Formula  Space group  Case  Theory  Remark  Result  experiment
HfSeH2  Pmn21, No. 31  +1% uniaxial deformation along [100]  DFT-LDA  -  N(E) within ~0.2 eV of EF 0.008 states/eV per atom  -
ZrInGa2  I-4m2  on the lattice of ZrInAl2  HSE06 hybrid DFT  -  N(E) within ~0.2 eV of EF 0.266 states/eV per atom; ⟨vF⟩ 8.179 10⁵ m/s  -
HfNb2TaC4  P2/m, No. 10  -  DFT-LDA  -  N(E) within ~0.2 eV of EF 0.329 states/eV per atom  -
Ti2RhCuAl2  P-6m2, No. 187  -  r2SCAN meta-GGA  -  N(E) within ~0.2 eV of EF 0.797 states/eV per atom; Drude ħω_p (rms average over x, y and z) 3.973 eV; intraband plasma energy for polarisation parallel to the basal plane 2.822 eV; unscreened plasma frequency along c 5.605 eV; ⟨ρλ⟩ (orientational average) 10.58 10⁻¹⁶ Ω m²; ρ0λ within the basal plane 20.88 10⁻¹⁶ Ω m²  -
L12 FePt3  Pm-3m  +1.6% biaxial strain in the (001) plane  HSE06 hybrid DFT  not the ground state  N(E) within ~0.2 eV of EF 0.348 states/eV per atom; near-EF spin polarization -20.24 %; largest on-site spin moment 3.860 Bohr magnetons; strain energy per atom 7.279 meV per atom; avg. in-plane stress (+ = tension) 4.575 GPa  unstrained FePt3 (Cu3Au type, Pm-3m): ordered moment = 3.3 μB (for Fe, 0 K, saturation moment)
TiRhAl5  P4/mmm, No. 123  -  WC  -  N(E) within ~0.2 eV of EF 0.394 states/eV per atom  -
ordered Sn0.9Si0.1  R3m, No. 160  under biaxial strain of +2% in the (0001) plane  r²SCAN+SOC  -  N(E) within ~0.2 eV of EF 0.044 states/eV per atom  -
HfNbTi2C4  Cmmm  -  TM  -  N(E) within ~0.2 eV of EF 0.243 states/eV per atom  -
ScPd2Zn2  P-3m1, No. 164  -  revTPSS  -  N(E) within ~0.2 eV of EF 0.498 states/eV per atom  -
Ag2CuAl4  P4/mmm, No. 123  -  MS2  -  N(E) within ~0.2 eV of EF 0.283 states/eV per atom  -
SrCu  R-3m  -1% uniaxial strain along [0001]  MN12-L  -  N(E) within ~0.2 eV of EF 0.634 states/eV per atom; ⟨vF⟩ 4.274 10⁵ m/s  -
W2VSi2Ge  Cmmm  -  AM05  -  N(E) within ~0.2 eV of EF 0.675 states/eV per atom  -
SrAg5  F-43m, No. 216  -  HISS+SOC  -  N(E) within ~0.2 eV of EF 0.395 states/eV per atom  -
Sc2HfWO  P4/mmm, No. 123  -  DFT (PBEsol)  -  N(E) within ~0.2 eV of EF 0.582 states/eV per atom; Hill-averaged shear modulus GH 75.59 GPa; VRH Young's modulus 194.6 GPa; elastic constant C11 216.1 GPa; elastic constant C12 128.9 GPa; elastic constant C13 113.5 GPa  -
CuNiH3  Pm-3m, No. 221  lattice parameters set to LiNiH3 values  DFT-LDA  -  N(E) within ~0.2 eV of EF 0.146 states/eV per atom; largest on-site spin moment 0.000 Bohr magnetons  -
PtZn2  P-3m1  on the lattice of PtAu2  vdW-DF-C09  -  N(E) within ~0.2 eV of EF 0.469 states/eV per atom; ⟨vF⟩ 7.647 10⁵ m/s  -